First-principles data

rhombohedral KIO3 | G₀W₀@r2SCAN (with r2SCAN's spin-orbit coupling added) | calculated smallest direct gap from G0W0 with spin-orbit coupling 4.51 eV | calculated energy of the minimum direct gap above Eg in G₀W₀ with SO coupling 0.00 eV
K4O(SO4) in I-4, No. 82 | G₀W₀@r2SCAN (without spin-orbit coupling, for such light atoms) | calculated smallest direct gap from G0W0 with spin-orbit coupling 3.95 eV | calculated energy of the minimum direct gap above Eg in G₀W₀ with SO coupling 0.00 eV
KNaMoO4 in Pnma, No. 62 | G₀W₀@r2SCAN (with r2SCAN's spin-orbit coupling added) | calculated smallest direct gap from G0W0 with spin-orbit coupling 7.70 eV | calculated energy of the minimum direct gap above Eg in G₀W₀ with SO coupling 0.00 eV